Simulation summary

| compound | symmetry | system | functional | remark | result |
|---|---|---|---|---|---|
| RuSbS | #14 | N incorporated on the S sublattice | HSE | - | donor level (+/0) above E_v 0.36 eV; donor level (+/0) below E_c 1.18 eV; acceptor level (0/-) above E_v 0.45 eV; acceptor level (0/-) below E_c 1.09 eV |
| Sr2Bi2O5 | P21/m | Li on Sr's site, site 2e at 0.11 0.25 0.15 | HSE | further charges may be stable | acceptor level (0/-) above E_v 0.97 eV; acceptor level (0/-) below E_c 2.24 eV |
| YVO4 | Cmcm | Mg on Y's site | HSE | - | transition level (+/-) above E_v 1.12 eV; transition level (+/-) below E_c 3.76 eV |
| hexagonal yttrium indate | #185 | F incorporated on the O sublattice, direct coordinates 0.31 0 0.1, Wyckoff symbol 6c | r²SCAN with HSE06 band edges | - | donor level (+/0) above E_v 3.53 eV; donor level (+/0) below E_c 0.03 eV |
| Sn3TeSe8 | #166 | native Sn interstitial | r²SCAN+rVV10 with HSE06 band edges | further charges may be stable | double donor level (2+/+) above E_v 0.26 eV; double donor level (2+/+) below E_c 0.05 eV; donor level (+/0) above E_v 0.29 eV; donor level (+/0) below E_c 0.01 eV |
| CdAl4As4Se | #160 | vacant As site, position 3a, x/a = 0, y/b = 0, z/c = 0.05 | HSE | further charges may be stable | transition level (3+/+) above E_v 0.41 eV; transition level (3+/+) below E_c 1.83 eV; donor level (+/0) above E_v 1.25 eV; donor level (+/0) below E_c 0.99 eV; acceptor level (0/-) above E_v 1.61 eV; acceptor level (0/-) below E_c 0.63 eV |
| SrTiSiO5 | #15 | N incorporated on the O sublattice, site (0.19, 0.43, 0.9), multiplicity 8, Wyckoff letter f | DD-RSH-CAM | further charges may be stable | triple donor level (3+/2+) above E_v 2.30 eV; triple donor level (3+/2+) below E_c 3.85 eV; transition level (2+/-) above E_v 3.28 eV; transition level (2+/-) below E_c 2.87 eV |
| brookite titanium(IV) oxide | #61 | C incorporated on the O sublattice, direct coordinates 0.18 0.51 0.35, Wyckoff symbol 8c | DD-RSH-CAM | further charges may be stable | transition level (4+/2-) above E_v 3.62 eV; transition level (4+/2-) below E_c 1.06 eV |
| InGaZnO4 | P2/m | N on O's site next to a vacancy of Ga, an ordered alloy | PBE0 | the host may rearrange around N_O–v_Ga(+2); the host may rearrange around N_O–v_Ga(+1) | double donor level (2+/+) above E_v 2.40 eV |
| alpha-quartz silicon(IV) oxide | - | complex of interstitial Li and C incorporated on the O sublattice | HSE | the host may rearrange around C_O–Li_i(+3); C_O–Li_i(+3) may not be converged; C_O–Li_i(+1) is lower with its parts further apart | transition level (3+/+) above E_v 1.22 eV; transition level (3+/+) below E_c 6.57 eV |
| Ca2Hf7O16 | R-3 | O vacancy, site 6c at 0 0 0.43 | HSE | - | transition level (2+/0) above E_v 4.18 eV; transition level (2+/0) below E_c 1.80 eV |
| monoclinic zirconium(IV) oxide | - | complex of a vacant Zr site and F incorporated on the O sublattice | HSE | the host may rearrange around F_O–v_Zr(0); F_O–v_Zr can rearrange into a lower defect | transition level (0/3-) above E_v 1.80 eV; transition level (0/3-) below E_c 3.41 eV |
| mercury cadmium zinc sulfide Hg2CdZnS4 | #121 | N incorporated on the S sublattice | r²SCAN with HSE06 band edges | further charges may be stable | triple donor level (3+/2+) above E_v 0.29 eV; triple donor level (3+/2+) below E_c 1.08 eV; transition level (2+/-) above E_v 0.44 eV; transition level (2+/-) below E_c 0.93 eV |
| bismuth indium gallium sulfide BiIn2GaS6 | #11 | Ho incorporated on the Bi sublattice | r²SCAN+rVV10 with HSE06 band edges | further charges may be stable; 4f levels left out | transition level (4+/0) above E_v 0.51 eV; transition level (4+/0) below E_c 2.21 eV |
| molybdenum iron phosphide MoFe2P12 | #60 | vacant P site, Wyckoff position 8d at (0.17, 0.02, 0.8) | HSE | further charges may be stable | acceptor level (0/-) above E_v 0.53 eV; acceptor level (0/-) below E_c 0.11 eV; double acceptor level (-/2-) above E_v 0.55 eV; double acceptor level (-/2-) below E_c 0.09 eV |
| silver titanium oxide Ag2Ti4O9 | #12 | F incorporated on the O sublattice, lattice site 4i, frac. coords [0.48, 0, 0.14] | HSE | further charges may be stable | donor level (+/0) above E_v 2.52 eV; donor level (+/0) below E_c 0.65 eV |